## monoclinic Zn₃HgCd₄Se₈ [Cm, No. 8], neutral antisite Cd on the Zn sublattice (site 1 of 3), 32-atom cell
r²SCAN results
mean radial shift ⟨Δr⟩ of the defect's first neighbours (negative if inward): 0.145 Å
largest displacement of a host atom: 0.191 Å

## orthorhombic Hg₃Se₂Te [Pmm2, No. 25], neutral Se vacancy defect (site 2 of 3), 24-atom cell
r²SCAN results
mean radial shift ⟨Δr⟩ of the defect's first neighbours (negative if inward): -0.102 Å
largest displacement of a host atom: 2.182 Å

## monoclinic InCuPd₄ [C2/m, No. 12], neutral antisite Cu on the Pd sublattice (next to 2 Cu, 3 In and 7 Pd), 36-atom cell
r²SCAN results
mean radial shift ⟨Δr⟩ of the defect's first neighbours (negative if inward): -0.029 Å
largest displacement of a host atom: 0.130 Å

## orthorhombic Al₄CuRh₃ [Pmmm, No. 47], neutral antisite Al on the Cu sublattice, 32-atom cell
r²SCAN results
mean radial shift ⟨Δr⟩ of the defect's first neighbours (negative if inward): 0.090 Å
largest displacement of a host atom: 0.136 Å

## Mo2CoNi [I4/mmm], neutral Mo vacancy, 32-atom cell
r²SCAN results
mean radial shift ⟨Δr⟩ of the defect's first neighbours (negative if inward): -0.036 Å
largest displacement of a host atom: 0.086 Å

## hexagonal AlPd₂Y [P6₃/mmc, No. 194], neutral antisite Y on the Pd sublattice, 32-atom cell
r²SCAN results
mean radial shift ⟨Δr⟩ of the defect's first neighbours (negative if inward): 0.112 Å
largest displacement of a host atom: 0.315 Å

## tetragonal Pt₉FeCr₂ [P4/mmm, No. 123], neutral antisite Pt on the Fe sublattice, 48-atom cell
r²SCAN results
mean radial shift ⟨Δr⟩ of the defect's first neighbours (negative if inward): 0.040 Å
largest displacement of a host atom: 0.041 Å

## Hf4PtSe6Te4 [P3m1], neutral Se vacancy (site 2 of 6), 45-atom cell
r2SCAN+D3(BJ) results
mean radial shift ⟨Δr⟩ of the defect's first neighbours (negative if inward): 0.359 Å
largest displacement of a host atom: 0.390 Å

## tetragonal Ni₉HfSi₂ [P4/mmm, No. 123], neutral Si vacancy defect, 48-atom cell
r²SCAN results
mean radial shift ⟨Δr⟩ of the defect's first neighbours (negative if inward): -0.003 Å
largest displacement of a host atom: 0.084 Å

## monoclinic Al₅GaIn₂N₈ [Cm, No. 8], neutral antisite Ga on the In sublattice (site 1 of 2), 32-atom cell
r²SCAN results
mean radial shift ⟨Δr⟩ of the defect's first neighbours (negative if inward): -0.149 Å
largest displacement of a host atom: 0.165 Å

## tetragonal Al₄GaAu₃La₂ [P-4m2, No. 115], neutral La vacancy defect, 30-atom cell
r²SCAN results
mean radial shift ⟨Δr⟩ of the defect's first neighbours (negative if inward): -0.015 Å
largest displacement of a host atom: 0.115 Å

## ScZr6N8 [Fm-3m], neutral N vacancy (5-fold site), 30-atom cell
r²SCAN results
mean radial shift ⟨Δr⟩ of the defect's first neighbours (negative if inward): 0.074 Å
largest displacement of a host atom: 0.089 Å

## HfRhP [P31m], neutral P vacancy (next to 6 Hf and 3 Rh), 27-atom cell
r²SCAN results
mean radial shift ⟨Δr⟩ of the defect's first neighbours (negative if inward): -0.028 Å
largest displacement of a host atom: 0.160 Å

## rhombohedral Gd₄Sr₃O₉ [R3, No. 146], neutral Gd vacancy defect (site 4 of 4), 32-atom cell
PBEsol results
mean radial shift ⟨Δr⟩ of the defect's first neighbours (negative if inward): 0.243 Å
largest displacement of a host atom: 1.340 Å

## tetragonal ordered Sn₀.₅Ge₂.₅N₄ [I-4, No. 82], neutral antisite Sn on the Ge sublattice (site 2 of 2), 28-atom cell
r²SCAN results
mean radial shift ⟨Δr⟩ of the defect's first neighbours (negative if inward): 0.167 Å
largest displacement of a host atom: 0.176 Å

## Pt9Zn2In [P4/mmm], neutral Pt vacancy (site 1 of 4), 24-atom cell
r²SCAN results
mean radial shift ⟨Δr⟩ of the defect's first neighbours (negative if inward): -0.018 Å
largest displacement of a host atom: 0.028 Å